Computed values

Within r2SCAN+U, the (10-1) surface of TlTiTaO6 in P21/c is found to have a γ_surf of 0.87 J m⁻². Within r2SCAN, the Al5GeP4(11-20) surface in R3m is found to have a γ_surf of 0.95 J m⁻².